DFT results

crystal  functional  remark  result
one Nb adatom at the triangular-microfaceted B step of the Pt(111) surface  transition-state theory on RPBE with PBEsol's prefactor  the same calculation in r2SCAN+rVV10 missed its lab check on barriers; the adatom is metastable, as it's lower once it enters or rearranges the surface; the program warned about an electronic state  step-edge diffusion hop rate per path along the lower side of the step at 25 °C 16000 s⁻¹; step-edge diffusion hop rate per path along the lower side of the step at 100 °C 700000 s⁻¹; step-edge diffusion hop rate per path along the lower side of the step at 250 °C 5.2e+07 s⁻¹; step-edge diffusion hop rate per path along the lower side of the step at 400 °C 5.7e+08 s⁻¹
a single Bi adatom at an A step (with a square microfacet) of Ir(111)  transition-state theory on PBEsol with r²SCAN+rVV10's prefactor  the same calculation in r2SCAN+rVV10 missed its lab check on barriers  step-edge diffusion hop rate per path along the lower side of the step at 25 °C 180 s⁻¹; step-edge diffusion hop rate per path along the lower side of the step at 100 °C 19000 s⁻¹; step-edge diffusion hop rate per path along the lower side of the step at 250 °C 3.8e+06 s⁻¹; step-edge diffusion hop rate per path along the lower side of the step at 400 °C 7.3e+07 s⁻¹
a single Ti adatom at a B step (with a triangular microfacet) of Ru(0001)  transition-state theory on r²SCAN+rVV10 with PBEsol's prefactor  this method missed its lab check on barriers; the slab's magnetism may be an artefact  step-edge diffusion hop rate per path along the lower side of the step at 25 °C 4.1e+08 s⁻¹; step-edge diffusion hop rate per path along the lower side of the step at 100 °C 2.4e+09 s⁻¹; step-edge diffusion hop rate per path along the lower side of the step at 250 °C 1.7e+10 s⁻¹; step-edge diffusion hop rate per path along the lower side of the step at 400 °C 5.2e+10 s⁻¹
isolated Rh adatom at the A-type step (square microfacet) of Re(0001)  transition-state theory on RPBE with r²SCAN+rVV10's prefactor  the same calculation in r2SCAN+rVV10 missed its lab check on barriers  step-edge diffusion hop rate per path along the lower side of the step at 25 °C 5e-06 s⁻¹; step-edge diffusion hop rate per path along the lower side of the step at 100 °C 0.020 s⁻¹; step-edge diffusion hop rate per path along the lower side of the step at 250 °C 260 s⁻¹; step-edge diffusion hop rate per path along the lower side of the step at 400 °C 50000 s⁻¹
single Ti adatom at a close-packed step of fcc Co(100)  transition-state theory on r²SCAN+rVV10 with RPBE's prefactor  this method missed its lab check on barriers; only a scale, as the barrier is under 3 kT  step-edge diffusion hop rate per path along the lower side of the step at 250 °C 1.7e+11 s⁻¹; step-edge diffusion hop rate per path along the lower side of the step at 400 °C 3.1e+11 s⁻¹
a single In adatom at an A step (with a square microfacet) of Os(0001)  transition-state theory on r²SCAN+rVV10  this method missed its lab check on barriers  step-edge diffusion hop rate per path along the lower side of the step at 25 °C 12000 s⁻¹; step-edge diffusion hop rate per path along the lower side of the step at 100 °C 550000 s⁻¹; step-edge diffusion hop rate per path along the lower side of the step at 250 °C 4.6e+07 s⁻¹; step-edge diffusion hop rate per path along the lower side of the step at 400 °C 5.3e+08 s⁻¹
single Fe adatom at a densely packed step edge of Mo(110)  transition-state theory on RPBE with r²SCAN+rVV10's prefactor  the same calculation in r2SCAN+rVV10 missed its lab check on barriers  step-edge diffusion hop rate per path along the lower side of the step at 25 °C 67000 s⁻¹; step-edge diffusion hop rate per path along the lower side of the step at 100 °C 2.3e+06 s⁻¹; step-edge diffusion hop rate per path along the lower side of the step at 250 °C 1.3e+08 s⁻¹; step-edge diffusion hop rate per path along the lower side of the step at 400 °C 1.2e+09 s⁻¹
single Ta adatom at a densely packed step edge of Nb(110)  transition-state theory on PBEsol  the same calculation in r2SCAN+rVV10 missed its lab check on barriers  step-edge diffusion hop rate per path along the lower side of the step at 25 °C 23000 s⁻¹; step-edge diffusion hop rate per path along the lower side of the step at 100 °C 870000 s⁻¹; step-edge diffusion hop rate per path along the lower side of the step at 250 °C 5.6e+07 s⁻¹; step-edge diffusion hop rate per path along the lower side of the step at 400 °C 5.6e+08 s⁻¹